DFT results

## amorphous HfO2 with 6.7 OH/nm², reaction Mo(CO)6 → Mo(CO)5* + CO, 1.19 nm² cell
r2SCAN+rVV10 results
remark: one patch of a glass that a learned potential made
Bader charge of the reacting O atom at the transition state: -1.28 e
Bader charge of the reacting Mo atom at the transition state: 1.45 e
Bader charge of the reacting C atom at the transition state: 1.05 e

## one ruthenium atom on a suspended hexagonal BN single layer with a four-atom nanopore centred on a missing N site, its three neighbours also missing, where it lands, in a periodic sheet of 68 atoms
HSE06+rVV10 on r2SCAN+rVV10 geometries results
highest filled level relative to the vacuum (on the atom's side): -6.36 eV
lowest empty level relative to the vacuum (on the atom's side): -5.11 eV

## the reaction CH2CHCH* → CHCHCH* + H* on Si-terminated IrSi(011) (axes b < a < c)
r2SCAN+rVV10//rev-vdW-DF2 results
remark: not checked against measurements
reaction energy (each species adsorbed separately): 0.02 eV

## Mo(110) (clean surface), N atom (bonded to H and 2 C, and to Mo of the surface) of intact adsorbed pyrrole, coverage 0.89 per nm²
PBEsol ΔSCF on r2SCAN+rVV10 geometries results
remark: not checked against measurements
core-level N 1s binding-energy shift (relative to N bonded to H and 2 C in gaseous pyrrole, after adding the adsorbate-free surface's work function): -1.58 eV

## dissociation of adsorbed SiHI3 into SiI3* and H* on Si-terminated t-MoSi2(112) (tetragonal)
harmonic transition-state theory on RPBE//rev-vdW-DF2 results
remark: further bonds break past the saddle
log10 of the backward rate constant in s⁻¹ (300 °C, per site at unit coverages): -0.4
log10 of the reaction probability per collision from the gas (300 °C): -8.7

## amorphous In-Ga-Zn oxide (In:Ga:Zn = 2:1:2), Ga atom (bonded to 5 O; 3.71 Å from the defect) at interstitial H (charge -1; as H on metal; nearest metals Ga at 1.7 Å, Ga at 1.8 Å, In at 2.7 Å, Zn at 3.0 Å and Ga at 3.3 Å)
HSE06 on r2SCAN geometries results
remark: such values missed their lab check; a learned potential made the glass; usually not the lowest form at this charge
quadrupole coupling C_Q of ⁷¹Ga: -17.6 MHz

## clean TiN(100) surface, N atom (bonded to N and O, and to Ti of the surface) of intact adsorbed N2O, coverage 0.86 per nm²
r2SCAN ΔSCF on r2SCAN+rVV10 geometries results
remark: not checked against measurements; at best metastable, as a reacted form is lower
core-level N 1s binding-energy shift (relative to N bonded to N and O in gaseous N2O, after adding the adsorbate-free surface's work function): -8.68 eV
initial-state part of the N 1s shift (relative to N bonded to N and O in gaseous N2O, after adding the adsorbate-free surface's work function): -3.75 eV
final-state (screening) part of the N 1s shift (relative to N bonded to N and O in gaseous N2O, after adding the adsorbate-free surface's work function): -4.93 eV

## amorphous oxide with a metal composition of In:Ga:Zn = 2:1:1, In atom (bonded to 5 O; 2.78 Å from the defect) at an O vacancy (charge +2; the missing O was bonded to 3 In and 1 Zn; nearest metals In at 2.1 Å, In at 2.4 Å, Zn at 2.5 Å, In at 2.8 Å and Zn at 3.1 Å)
HSE06 on r2SCAN geometries results
remark: such values missed their lab check, which had only other elements; a learned potential made the glass; includes a lasting rearrangement of the glass
quadrupole coupling C_Q of ¹¹⁵In: 243 MHz

## diamond cubic silicon, substitutional Bi complexed with substitutional Sb, charge 0, atom: Sb with 6 Si at 2.52 to 3.20 Å and 1 Bi at 3.14 Å, part of the defect
r2SCAN ΔSCF results
remark: such values missed their lab check, which had only other elements; one k-point can split like atoms by about 0.3 eV
core-level Sb 3d binding-energy shift (relative to Sb on Si's site at charge +1): -1.07 eV
initial-state part of the Sb 3d shift (relative to Sb on Si's site at charge +1): -0.82 eV
final-state (screening) part of the Sb 3d shift (relative to Sb on Si's site at charge +1): -0.25 eV

## ZrO2 (Pca2₁), (111) film at +2% biaxial strain, lowest unconstrained path found for polarization reversal in 32 formula units
PBEsol results
remark: not checked against measurements
switching barrier: 25.5 meV per formula unit

## threefold-coordinated Si atom with one dangling bond and three Si neighbours, near the interface between Si2N2O and Si(001), 1.0 Å into the Si from interface 2
HISS results
remark: one site in one model; the same calculation in HSE06 failed its lab check
transition level above valence band of Si (+1/0): 0.08 eV
transition level above valence band of Si (0/-1): 1.26 eV

## wurtzite Al0.67Sc0.33N with O on 12.5% of the anion sites and compensating vacancies on 4.17% of the cation sites, stress-free, one quasi-random Al30Sc16N42O6 cell, uniform polarization reversal through the layered hexagonal structure
r2SCAN+rVV10 results
remark: this method missed its lab check; real films switch at far lower fields
intrinsic coercive field from the path's steepest slope (forward): 13.4 MV/cm
intrinsic coercive field from the path's steepest slope (backward): 12.8 MV/cm

## transition state of the gas-phase reaction Hf(CH3O)(MeCp)2(CH3) + Si(NH2)4 → Hf(MeCp)2(CH3)(NH2) + Si(NH2)3(OCH3), singlet path, step 2 of 2; second reactant: a molecular model of an amino group; surface modeled: silicon nitride
ωB97X-D3(BJ) results
Hf-O distance (bond that the reaction breaks): 2.96 Å
Hf-O Mayer bond order (bond that the reaction breaks): 0.08
Si-N distance (bond that the reaction breaks): 2.58 Å
Si-N Mayer bond order (bond that the reaction breaks): 0.20
Hf-N distance (bond that the reaction forms): 2.14 Å
Hf-N Mayer bond order (bond that the reaction forms): 0.94

## (0001) surface of ruthenium with every fcc hollow occupied by one hydrogen atom, O atom (in OH; bonded to H, and to 3 Ru of the surface) of reacted atomic O (turned into OH (with H from the slab, on Ru)), coverage 0.99 per nm²
RPBE ΔSCF on r2SCAN+rVV10 geometries results
remark: not checked against measurements; other products may be lower
core-level O 1s binding-energy shift (relative to O bonded to 2 H in gaseous H2O, after adding the adsorbate-free surface's work function): -3.65 eV

## the gas-phase reaction SiH3OC(CF3)(CHC(CF3)(O)) → SiHOC(CF3)(CHC(CF3)(O)) + H2
transition-state theory on CCSD(T)//ωB97M-V with Lindemann falloff results
remark: the same calculation in ωB97M-V missed its lab check on main-group rates
log10 of the rate constant in s⁻¹ (300 °C, in 100 Pa of N2): -11.3

## low quartz (silica), interstitial B, charge +3, atom: B with 4 O at 1.50 to 1.51 Å, part of the defect
r2SCAN ΔSCF results
remark: such values missed their lab check, which had only other elements
core-level B 1s binding-energy shift (relative to B on Si's site at charge -1): 7.10 eV
initial-state part of the B 1s shift (relative to B on Si's site at charge -1): 7.48 eV
final-state (screening) part of the B 1s shift (relative to B on Si's site at charge -1): -0.38 eV

## amorphous oxide with a metal composition of In:Ga:Zn = 2:3:1, O atom (bonded to 1 In and 2 Ga; 3.50 Å from the defect) at an O vacancy holding one H (charge -1; as H on metal; the missing O was bonded to 2 In and 1 Ga; nearest metals Ga at 1.8 Å, In at 2.2 Å, In at 2.2 Å, Ga at 3.4 Å and In at 3.5 Å)
LAK on r2SCAN geometries results
remark: such values missed their lab check; a learned potential made the glass; it may ionize in a larger cell; metals trap two of the electrons, and in HSE06 such forms are almost never as stable as charge +1; includes a lasting rearrangement of the glass
quadrupole coupling C_Q of ¹⁷O: 5.37 MHz

## an isolated pair of neutral Ne and Tc atoms, lowest electronic state found, relative to the separate atoms
scalar-relativistic LDA results
remark: not checked against measurements
interaction energy (0.5 Å apart): 861.4 eV
interaction energy (0.6 Å apart): 468.8 eV
interaction energy (0.7 Å apart): 265.4 eV
interaction energy (0.8 Å apart): 159.6 eV
interaction energy (0.9 Å apart): 101.1 eV
interaction energy (1 Å apart): 65.75 eV

## fluorinated (111) surface of bixbyite In2O3 bearing 3.4 bridging fluorine atoms per square nanometer, etch step *InF2 + *O + HF(g) + HF(g) → *InF2-F + *O-H + HF(g) (HF splitting its H-F bond over InF2 and O, with a second HF as the proton's relay), 1.78 nm² cell
HSE06-D3(BJ)//r2SCAN+rVV10 results
calculated gap of the thin slab with its surface states (before the step): 2.70 eV
highest occupied level of the slab (before the step, relative to vacuum): -7.98 eV
lowest unoccupied level of the slab (before the step, relative to vacuum): -5.27 eV
calculated gap of the thin slab with its surface states (after the step, with any gaseous product gone): 2.72 eV
highest occupied level of the slab (after the step, with any gaseous product gone, relative to vacuum): -8.18 eV
lowest unoccupied level of the slab (after the step, with any gaseous product gone, relative to vacuum): -5.46 eV

## (0001) surface of cobalt carrying 1.2 Cl per nm² on the terrace, etch step *CoCl + *Cl → CoCl2(g) (the Co is an adatom, and takes Cl from the terrace), 0.84 nm² cell
r2SCAN+rVV10 results
remark: not checked against measurements; the open-shell product is less sure
reaction energy (to the separated products): 3.28 eV
desorption energy of the gaseous product: 3.18 eV

## Cu(111) (clean surface), N atom (bonded to 2 H and C, and to Cu of the surface) of intact adsorbed BuNH2, coverage 1.14 per nm²
RPBE ΔSCF on r2SCAN+rVV10 geometries results
remark: its lab check passed, but had no case like this
core-level N 1s binding energy (from the Fermi level, calibrated to one measured line): 399.78 eV

## low-density amorphous InGaZnO4 (4.75 g/cm³), O atom (bonded to 2 Ga and 1 Zn; 2.74 Å from the defect) at an O vacancy (charge 0; the missing O was bonded to 2 Ga and 1 Zn; nearest metals Zn at 1.3 Å, Ga at 1.6 Å, Ga at 1.7 Å, Ga at 3.5 Å and In at 3.8 Å)
HSE06 on r2SCAN geometries results
remark: such values missed their lab check; a learned potential made the glass
quadrupole coupling C_Q of ¹⁷O: 5.11 MHz

## dissociation of gaseous MoOCl2⁺ into MoCl2 and O⁺
ωB97M-V//ωB97X-D3(BJ) results
remark: not checked against measurements
dissociation energy at 0 K: 10.97 eV

## wurtzite aluminum nitride, substitutional P on the Al site, charge -3, spin 1/2, about C1 symmetry, nucleus: Al with 4 N at 1.85 to 1.90 Å, 5.64 Å from the atom with the most spin
r2SCAN on HSE06 geometries results
remark: this charge is never the stable one
quadrupole coupling eQVzz/h of ²⁷Al: 3.19 MHz
net spin on the atom (in its Voronoi cell): 0.003 electrons

## CH3C(CH3)CH3 on Hf/N-terminated HfN(100)
optB88-vdW//rev-vdW-DF2 results
remark: the same calculation in rev-vdW-DF2 missed its lab check; the program warned about an electronic state
formation energy (against CH4(g) and H2(g)): 1.54 eV

## amorphous oxide with a metal composition of In:Ga:Zn = 5:1:6, O atom (bonded to 1 In and 3 Zn; 3.32 Å from the defect) at an O vacancy (charge 0; the missing O was bonded to 1 In, 1 Ga and 1 Zn; nearest metals Ga at 1.5 Å, Zn at 1.7 Å, In at 2.4 Å, Zn at 3.2 Å and In at 3.7 Å)
r2SCAN results
remark: such values missed their lab check; a learned potential made the glass
quadrupole coupling C_Q of ¹⁷O: 1.34 MHz
field-gradient asymmetry η: 0.20

## gaseous Ta(OH)2, name: dihydroxotantalum
ωB97M-V//ωB97X-D3(BJ) results
remark: not checked against measurements; a ground state's spin is unsure
vertical ionization energy: 7.32 eV
adiabatic ionization energy: 7.09 eV
vertical electron affinity: 0.23 eV
adiabatic electron affinity: 0.37 eV

## the Σ29 (520)[001] symmetric tilt grain boundary in diamond-cubic C
PBEsol results
remark: not checked against measurements
work of separation: 8.46 J/m²

## regular zinc-oxygen bond near the interface of amorphous HfO2 on amorphous InGaZnO4, 0.4 Å into the amorphous HfO2 from interface 1, total charge 0, reaction: among the atoms of Zn-O + HF, a step that breaks Ga-O, Ga-O, Zn-O, Zn-O, O-H, Hf-O and Hf-O and forms Zn-O, O-H and Hf-O
r2SCAN+rVV10 results
remark: one path at one site in one model; a more direct path may be much lower; more than one step, with one saddle converged; not checked against measurements
energy of the transition state relative to the neutral site alone and HF in the gas: 0.38 eV

## gaseous SiMeCl, name: chloro(methyl)silicon
ωB97M-V//ωB97X-D3(BJ) results
ground-state spin multiplicity: 1

## wurtzite-structure GaN with 33.3% of its cation sites occupied by Sc, (0001) film at +2% biaxial strain, one quasi-random Ga32Sc16N48 cell, uniform polarization reversal through the layered hexagonal structure
HSE06 on r2SCAN+rVV10 geometries results
remark: not checked against measurements
switching barrier: 228.8 meV per formula unit

## gaseous CoH(chd), name: (1,3-cyclohexadiene)hydridocobalt
r2SCAN-D4//ωB97X-D3(BJ) results
remark: not checked against measurements
vertical ionization energy: 7.60 eV
adiabatic ionization energy (the cation is rearranged): 6.88 eV
vertical electron affinity: 0.41 eV